Simulation summary

r2SCAN+rVV10 on rev-vdW-DF2 geometries run on unmodified copper (100), ordered monolayer of the phosphonic acid C4H11O3P (R-PO(OH)2 → RPO3* + H2, R = butyl) (remark: not checked against measurements; a small difference, which magnifies errors) finished: energy change per molecule added on taking the packing density from 3.94 to 4.51 per nm² (negative if energy is released) = 0.5 eV, energy change per molecule added on taking the packing density from 4.51 to 5.26 per nm² (negative if energy is released) = 3.0 eV
r2SCAN+rVV10 on rev-vdW-DF2 geometries run on clean monoclinic HfO₂(1̄11), ordered monolayer of the sulfonic acid C4H10O3S (R-SO3H → RSO3* + H*, R = butyl, H* on a surface anion) (remark: not checked against measurements; a small difference, which magnifies errors) finished: energy change per molecule added on taking the packing density from 2.29 to 4.58 per nm² (negative if energy is released) = -2.1 eV